DFT results

Ba4As2HBr in R-3m
functional: DFT-LDA
remark: doubtful
mean electronic dielectric constant ε∞: 6.931
directionally averaged long-wavelength refractive index: 2.633

Pb2Fe2OS2F2 in No. 139, -2% (001) biaxial strain
functional: GGA-PBEsol
wavenumber of the lowest-lying optical phonon at the Brillouin zone centre (negative if imaginary): 48.01 cm-1

MgZn3O4 in P-4m2
functional: BLYP
wavenumber of the lowest-lying optical phonon at the Brillouin zone centre (negative if imaginary): 104.9 cm-1

BeAl2Te4 in No. 82
functional: GGA-PBEsol
mean electronic dielectric constant ε∞: 8.427
directionally averaged long-wavelength refractive index: 2.903
birefringence Δn (ne − no): -0.012

Ruddlesden-Popper K3Zn2F7, +1.6% (100) biaxial strain
functional: HSE
computed minimum direct band gap: 7.835 eV

Ga4N2AsSb in No. 25
functional: r²SCAN
wavenumber of the lowest-lying optical phonon at the Brillouin zone centre (negative if imaginary): -104.9 cm-1

PtAl4Ge in P4/mmm
functional: HSE
density of states within about 0.2 eV of the Fermi energy: 0.163 states/eV per atom
VRH shear modulus G: 41.51 GPa
E_VRH: 110.1 GPa
elastic constant C11: 155.1 GPa
elastic constant C12: 91.70 GPa
elastic constant C13: 88.11 GPa

CaZnAl4 in No. 216, lattice fixed to that of CaMgAl4
functional: r²SCAN
density of states within about 0.2 eV of the Fermi energy: 0.429 states/eV per atom
ħω_p (directional average): 6.196 eV
mean ρ0 × λ over crystal directions: 11.64 10⁻¹⁶ Ω m²

TeAsBr in No. 156, lattice fixed to that of TeAsCl
functional: rVV10
wavenumber of the lowest-lying optical phonon at the Brillouin zone centre (negative if imaginary): 84.91 cm-1

CsClF in No. 139
functional: HSE
heat of formation: -1.86 eV per atom

La4SiGeS2 in I-4m2
functional: HSEsol
computed VBM–CBM gap: 0.00 eV

MgInGaO4 in No. 160
functional: SevenNet-l3i5 (machine-learned potential)
V/N: 12.1 Å³ per atom

ordered MgSe0.5Te0.5 in No. 122, at 6 GPa
functional: revTPSS
V/N: 26.8 Å³ per atom

MgY2Ag in No. 225
functional: r2SCAN+SOC
density of states within about 0.2 eV of the Fermi energy: 0.940 states/eV per atom
mean Fermi speed: 3.352 10⁵ m/s

Sc2GaN3 in No. 156
functional: r²SCAN
wavenumber of the lowest-lying optical phonon at the Brillouin zone centre (negative if imaginary): 94.70 cm-1

In3Ga3SSe5 in Cm
functional: SevenNet-0+D3(BJ) (machine-learned potential)
remark: without LO-TO splitting
maximum zone-center phonon frequency (no LO-TO splitting): 283 cm-1